Computed values

- monoclinic BiSeBr [#11]: HSE06+D3 mean distance from the Se site to its 3 nearest neighbours 2.819 Å